First-principles data

When ZrCa6Se8 (space group Fm-3m) (-1.2% (111) biaxial strain) is calculated with HISS, the theoretical band-gap energy is 2.86 eV.
We ran DFT (LDA) on ordered TiSi0.75Ge0.25Se (space group I-42m) and found that its theoretical band-gap energy is 0.00 eV.
When MoWTaTi (space group Cmm2) is calculated with hybrid DFT (HSE06), the theoretical band-gap energy is 0.00 eV.
When YSc2N3 (space group Cmcm) (using the Sc2InN3 cell parameters) is calculated with hybrid DFT (HSE06), the theoretical band-gap energy is 0.84 eV.
We ran hybrid DFT (HSE06) on Li2SrGeS2Se2 (space group C2) and found that its theoretical band-gap energy is 2.62 eV.
We ran hybrid DFT (HSE06) on SnCa3F2 (space group Cmcm) and found that its theoretical band-gap energy is 1.45 eV.
When AgPd2Sr2 (space group Immm) ([010], [100] shear strain component = +0.75%) is calculated with TM, the theoretical band-gap energy is 0.00 eV.
When SnPdLuLi (space group F-43m) (using the LiLuNiSn cell parameters) is calculated with DFT (r2SCAN), the theoretical band-gap energy is 0.56 eV.